Simulation summary

Compound, Symmetry, Case, Method, Remark, Result
3R-molybdenum(IV) telluride, R3m, Mo_i center, r²SCAN+rVV10 with HSE06 band edges, further charges may be stable, N_unpaired (q = +2) 0.00; N_unpaired (q = +1) 1; N_unpaired (q = 0) 0.00
monoclinic hafnium(IV) oxide, -, Ti_Hf–Si_Hf complex, PBE0, some electrons of Si_Hf–Ti_Hf(-3) may be the host's own, (2-/3-) triple acceptor level above the valence band 5.66 eV
C11H18CdO10 (101) surface, P-1, "terminated by H (out of CdC11H5O5) over a half layer of H, O, 2 H, 2 H, a half layer of H, 2 O, CdC11H4O5 (out of CdC11H5O5) and 3 H, from the bulk band edges", r²SCAN+rVV10, -, VBM depth below vacuum 5.4 eV
Ag6SiO8S (101) surface, I4_1/amd, terminated by a half layer of Ag2O2 over 2 O, DFT-r2SCAN, -, surface energy σ 0.5 J m⁻²
lanthanum copper oxyselenide, P4/nmm, v_Se center, DD-RSH-CAM, further charges may be stable, (2+/0) transition level above the valence band 0.93 eV; (2+/0) transition level below the conduction band 2.36 eV; acceptor ionization energy (0/-) 2.70 eV; (0/-) acceptor level below the conduction band 0.60 eV; (-/2-) double acceptor level above the valence band 2.81 eV; (-/2-) double acceptor level below the conduction band 0.49 eV
3C-IrSrO3, -, dilute Pt solute, DFT-r2SCAN, it replaces Ir; with a chemical potential of 0.0 eV for the replaced atom, heat of solution with respect to the pure elemental solute 0.65 eV
Y6S5, C2/m, "(131) surface, ending in Y6S5 over Y6S5", DFT-r2SCAN, -, work function Φ 2.5 eV
LaOS (110) surface, Cmce, terminated by La over S, DFT-r2SCAN, -, mean in-plane tensile surface stress 0.1 N/m